r²SCAN predicts that the (100) surface of Sc6InS4 (Cmcm) (ending in Sc6InS4 over Sc6InS4) has a work function of 3.0 eV.
HSE06 gives Ba1 Bi1 La1 O6 Sr1(1-12) surface (P-1) (O-terminated, with 2 O and O beneath, from the bulk band edges) an electron affinity of 2.9 eV.
r2SCAN+rVV10 with HSE06 band edges predicts that Sb vacancy in Ba2GeSb4S10 (P42/mbc) (site 8h at 0.13 0.41 0, in the growth that favours it most) (remark: further charges may be stable) has a formation energy with Fermi level at valence band top (charge +1) of -0.06 eV, a formation energy with Fermi level at valence band top (charge 0) of 1.32 eV, a formation energy with Fermi level at valence band top (charge -1) of 1.82 eV, a formation energy with Fermi level at valence band top (charge -2) of 3.50 eV and a formation energy with Fermi level at valence band top (charge -3) of 3.95 eV.
HSE06 predicts that a vacancy on the S sublattice in P2 Pt1 S6 (C2) (Wyckoff position 4c at (0.24, 0.84, 0.24)) (remark: further charges may be stable) has a transition level above valence band (+1/0) of 0.23 eV, a transition level below conduction band (+1/0) of 1.68 eV, a transition level above valence band (0/-1) of 1.11 eV and a transition level below conduction band (0/-1) of 0.80 eV.
r²SCAN gives Ag3 Cu3 P2 S8(010) surface (P1) (S-terminated, with Cu2S beneath, from the bulk band edges) an ionization potential of 5.5 eV.
HSE06 predicts that O4 S1 Sn1 (Pnma) has a theoretical layer band gap of 5.60 eV.
r2SCAN with HSE06 band edges predicts that S on the Hg site in Be1 Hg1 S2 (Pna21) (growth conditions giving the lowest defect formation energy) has a formation energy with Fermi level at valence band top (charge +2) of 0.80 eV, a formation energy with Fermi level at valence band top (charge +1) of 1.06 eV, a formation energy with Fermi level at valence band top (charge 0) of 1.86 eV, a formation energy with Fermi level at valence band top (charge -1) of 3.44 eV and a formation energy with Fermi level at valence band top (charge -2) of 5.16 eV.
r²SCAN gives a random mixed crystal of Cu0.267Ag0.733AlO2 (R-3m) a mean nearest neighbour distances (Ag–O) of 2.09 Å and a mean nearest neighbour distances (Cu–O) of 1.93 Å.
HSE06 gives B7 Mg1(110) surface (Imma) (terminated by half a plane of B, with B beneath, from the bulk band edges) an ionization potential of 5.4 eV.
HSE06 gives La_i migration in O3 Sc2 (Ia-3) (bixbyite, q = +3) a migration barrier (in all three dimensions) of 2.73 eV.
HSE06 predicts that a vacancy on the Y sublattice adjacent to a Hf atom occupying an Y lattice site in C-type Y2O3 (remark: the host may rearrange around Hf_Y–v_Y(+1)) has a metastable transition level above valence band (+1/0) of 1.86 eV and a metastable transition level below conduction band (+1/0) of 3.80 eV.
r²SCAN predicts that CoSn-type NiIn(0001) surface (terminated by half a plane of In, with Ni3In beneath) has an outer atoms move out from slab middle (In) of -0.12 Å.
HSE06 predicts that the (103) surface of Ba4Bi2O (I4mm) (ending in Bi over 2 Ba, from the bulk band edges) has an electron affinity of 3.2 eV.
r2SCAN+rVV10 gives a neutral vacancy on the Cd sublattice in Cd1 Mg2 Se3 (Cc) (Cd-rich regime) a change of net moment of 0.0 μB.
r²SCAN predicts that the (100) surface of TbIrSi (Pnma) (ending in 2 Tb over Ir and, on the other side, ending in Ir over Si) has a mean surface energy of 1.83 J/m² and a mean tensile surface stress averaged over directions of 2.3 N/m.
r2SCAN with HSE06 band edges gives interstitial Se in rock-salt MgSe (Fm-3m) a zero phonon line (electron capture at charge +1) of 1.74 eV, a relaxation energy (electron capture at charge +1) of 0.47 eV, an emission peak if radiative (electron capture at charge +1) of 1.27 eV and an emission width at 300 K (electron capture at charge +1) of 0.39 eV.
r²SCAN predicts that Au2 Ga2 Sc1 Zr1(10-10) surface (P-6m2) (terminated by half a plane of Au, with 2 Ga beneath) has a work function of 4.4 eV.
r2SCAN+rVV10 with HSE06 band edges predicts that As on the Sn site in As6 Ca5 Sn2 (Pbam) (growth conditions giving the lowest defect formation energy) has a formation energy with Fermi level in mid gap of 0.87 eV.
r2SCAN+rVV10 predicts that the (212) surface of meyerhofferite (CaB3O3(OH)5·H2O) (H-terminated, with OH (out of BO3H3), CaOH2 (out of CaBO3H2), half a plane of O, H, half a plane of O, BO2 (out of CaBO3H2), BO, BO3H3, 2 H, BO2H2 (out of BO3H3), BO, CaBO3H2, 2 O and H beneath) has a surface energy of 0.6 J/m².
PBE0 predicts that Sc on Hf's site next to Ta on Hf's site in HfZrO4 (Pc) (an ordered alloy) (remark: some electrons of Sc_Hf–Ta_Hf(-4) may be the host's own) has a transition level above valence band (-1/-4) of 5.61 eV.
HSE06 predicts that the (001) surface of ZnSn2O5 (Cmcm) (ending in half a plane of ZnO over O, from the bulk band edges) has an ionization potential of 7.9 eV.
HSE06 gives the (331) surface of antifluorite Rb2Se (Fm-3m) (ending in Rb over Se, from the bulk band edges) an electron affinity of 1.2 eV.
r2SCAN with HSE06 band edges gives a Sn atom occupying a Sb lattice site in half-Heusler ZrRhSb (growth conditions giving the lowest defect formation energy) a formation energy with Fermi level at valence band top (charge 0) of 0.29 eV and a formation energy with Fermi level at valence band top (charge -1) of 0.31 eV.
r²SCAN gives the (111) surface of MgAg2Zn (Fm-3m) (ending in half a plane of Mg over Ag) a tensile surface stress averaged over directions of 1.0 N/m.